r2SCAN+rVV10 predicts that one triplet O2 molecule in non-crystalline Y2Si2O7 (static geometry at the minimum-energy site of one simulation cell, centre 2.4 Å from the closest atom of the guest-free glass, closest contact O···Y = 2.65 Å) (remark: a learned potential made the glass; the search can miss sites where the gas takes an electron or reacts) has a Bader charge of the molecule of -0.07 e, a share of the free molecule's spin that stays on it of 0.96, a bond length in the molecule of 1.225 Å, a largest displacement of an atom of the glass of 0.24 Å and a strain energy of the glass of 0.11 eV.
DD-PBE0 on HSE06 geometries gives a Zn–Al defect pair (Zn_In–Al_In) in bixbyite In2O3 [Ia-3] (charge 0, spin 1/2, on the In site with 6 O at a mean 2.18 Å and the In site with 6 O at a mean 2.19 Å, about C1 symmetry, nucleus: Al with 6 O at 1.91 to 2.02 Å, part of the defect, 1.99 Å from the atom with the most spin) (remark: a lower, rearranged state exists) a quadrupole coupling eQVzz/h of ²⁷Al of 4.45 MHz and a net spin on the atom (in its Voronoi cell) of -0.009 electrons.
r2SCAN molecular dynamics gives one impact of a neutral 25 eV Cl atom on Si(100)-(2×1), with one F on each dimer atom (incident along the normal, aimed at a point 0.1 Å from the highest Si atom, on a line that passes 0.59 Å from F 1.5 Å above the top and 0.10 Å from Si at the top, slab at 0 K) (remark: not checked against measurements; one trajectory, not a mean) a relaxed depth of the Cl that stays (below the host's highest atom, negative above it) of -1.9 Å, a number of the slab's bonds left broken (between the atoms that remain, after relaxing) of 3 and a number of new bonds in the slab (between the atoms that remain, after relaxing) of 2.
LDA predicts that polar orthorhombic (Pca21) HfO2 with Lu on 6.25% of the cation sites and compensating vacancies on 1.56% of the O sites (clamped to the polar phase's (111) plane at -2% biaxial strain, in its own lowest orientation, one quasi-random Hf30Lu2O63 cell) (remark: not checked against measurements) has a calculated band gap (counting any defect levels) of 3.29 eV.
ωB97X-D3(BJ) predicts that the reactant complex of the gas-phase ligand exchange SiH3N(CH3)2 + In(CH3)3 → SiH2(CH3)(N(CH3)2) + InH(CH3)2 (singlet spin state) has an entropy at 298 K and 1 bar relative to the separated reactants of -191.2 J/(mol K), a N-In distance (additional bond between the two reactants) of 2.42 Å, a N-In Mayer bond order (additional bond between the two reactants) of 0.19 and a total Hirshfeld charge on the first reactant's atoms of 0.22 e.
r2SCAN on HSE06 geometries predicts that a Ni substitutional on B (Ni_B) in c-BN (charge 0, spin 3/2, about Td symmetry, nucleus: N with 4 B at 1.55 to 1.57 Å, 3.97 Å from the atom with the most spin, mean of 12 alike) (remark: in a test radical the isotropic part was over 25% off the all-electron value) has an isotropic ¹⁴N hyperfine coupling a of 1.60 MHz and an axial ¹⁴N hyperfine coupling b (A∥ = a + 2b) of 0.42 MHz.
r2SCAN+rVV10 gives the reaction Hf(SCH3)2* + F* + CH3SH(g) → Hf(SCH3)3* + HF(g) at a top Hf atom (originally bonded to 6 F; already out on the surface, 6.3 Å from its lattice site) on fluorinated (-111) facet of m-HfO2 carrying 18.3 F per square nanometre (for a reconstructed variant of the surface, lateral cell area 1.31 nm²) (remark: not checked against measurements; includes a rearrangement of the surface; the surface has many rebuilt forms, and lower ones may exist; the surface is metastable, as it has a lower form) a reaction energy of the ligand's uptake of 0.83 eV.
r²SCAN predicts that Te-site Cl at the 30° Zn-core Shockley partial in TeZn [F-43m] (Burgers vector 1/6⟨112⟩, line along ⟨110⟩, glide plane (111), core structure: glide set, unreconstructed, one defect per 17.3 Å of line) has a distance from Cl to its nearest atom (at the core, charge -1) of 2.41 Å, a Löwdin charge of Cl (at the core, charge -1) of -0.66 e, a distance of its best site from the core's centre (charge -1) of 2.7 Å and an excess Voronoi volume of its best site in the clean core (charge -1) of 2.3 %.